With optB88-vdW, we obtain for TiRe3S4Se4 in P3m1 (remark: doubtful: it includes the strain energy of another functional's geometry) a heat of formation of -0.5 eV per atom. Calculations on TaNbAsO7F in Amm2 with r2SCAN yield a heat of formation of -2.5 eV per atom. Calculations on lithium aluminum disulfide (LiAlS₂) in R-3m, No. 166 with RPA@r2SCAN yield a heat of formation of -1.4 eV per atom. With LDA, we obtain for Hf₃VNi₄ in P4/mmm, No. 123 (remark: doubtful) a heat of formation of -0.3 eV per atom. With vdW-DF2, we obtain for ordered GeCdS₀.₅Te₁.₅ in P4/mmm, No. 123 a heat of formation of -0.2 eV per atom. With PET-MAD-S 1.6 (machine-learned potential), we obtain for ZrAuAl in Imma, No. 74 a heat of formation of -0.6 eV per atom. With WC, we obtain for ordered AlP₀.₂₅As₀.₇₅ in Amm2, No. 38 a heat of formation of -0.5 eV per atom. Calculations on BaIrSn in P4/nmm, No. 129 with PBEsol yield a heat of formation of -0.4 eV per atom. With r2SCAN+D3(BJ)-ATM, we obtain for Ti₃Si₂O in C2/m, No. 12 a heat of formation of -1.1 eV per atom. With LDA, we obtain for Ga₅N₃Sb₂ in R3m, No. 160 (remark: doubtful: it includes the strain energy of another functional's geometry) a heat of formation of -0.4 eV per atom. With SCAN+rVV10, we obtain for BaGa₂GeO₆ in R-3, No. 148 a heat of formation of -2.3 eV per atom. Calculations on TaTiCo₄Mo₂ in P-4m2, No. 115 with PBEsol yield a heat of formation of 0.0 eV per atom.